Calculated properties

Q: What does rev-vdW-DF2 give for Ti adatom on a freestanding 1T-phase PtS2 monolayer (remark: the same atoms are lower as another defect; such values missed their lab check)?
A: The E(0/+2) - E_VBM is -0.34 eV, the E_CBM - E(0/+2) is 2.10 eV and the defect level ε(+2/0) with respect to the vacuum level is -6.90 eV.

Task: estimate the r2SCAN meta-GGA result for selenium on the oxygen site in monoclinic GaInO4Zn in P2/m (cation-ordered structure, O site coordinated by 2 Ga + 2 Zn (mean distance 2.03 Å), total magnetic moment 0 μB for q = +2 and 1 μB for q = +1) (remark: one charge is never the lowest (negative U); this method missed its lab check).
Answer: E(+1/+2) - E_VBM 0.20 eV and E_CBM - E(+1/+2) 1.59 eV

Task: estimate the HSE06 hybrid DFT result for Ni adatom on a freestanding 1T-phase HfS2 monolayer (remark: depends on the cell's size; such values missed their lab check).
Answer: E(-1/0) - E_VBM 2.28 eV, E_CBM - E(-1/0) -0.10 eV and defect level ε(0/-1) with respect to the vacuum level -4.78 eV

Task: estimate the r2SCAN meta-GGA result for tantalum on the hafnium site in monoclinic HfO2 in P21/c (global-minimum configuration found for each charge state) (remark: not checked against measurements).
Answer: E(-1/0) - E_VBM 4.34 eV, pressure coefficient of ε(0/-1) − EV 21 meV/GPa and d[EC − ε(0/-1)]/dP -16 meV/GPa

Q: What does DD-RSH-CAM give for iodine on the sulfur site in 2H-S2W in P63/mmc (remark: this method missed its lab check)?
A: The E(0/+1) - E_VBM is 1.17 eV and the E_CBM - E(0/+1) is 0.45 eV.

Task: estimate the r2SCAN meta-GGA result for an interstitial beryllium atom in Si (total magnetic moment 1 μB for q = +1 and 0 μB for q = 0, metastable configuration at q = 0) (remark: this method missed its lab check).
Answer: E(0/+1) - E_VBM 0.65 eV and E_CBM - E(0/+1) 0.12 eV

Q: What does HSE06 hybrid DFT give for substitutional defect Ru_Pt in an unsupported 1T-PtSe2 sheet one monolayer thick (remark: such values missed their lab check)?
A: The E(-2/-1) - E_VBM is 2.34 eV, the E_CBM - E(-2/-1) is -0.37 eV and the defect level ε(-1/-2) with respect to the vacuum level is -3.79 eV.

Task: estimate the r2SCAN+rVV10 on r2SCAN geometries result for ruthenium interstitial in amorphous SiOCN with 11% hydrogen (ground-state site in each structural model, averaged over models) (remark: not checked against measurements; the glass is a bond-switching model).
Answer: E(+1/+2) - E_VBM 0.27 eV, E(0/+1) - E_VBM 1.20 eV and E(-1/0) - E_VBM 2.78 eV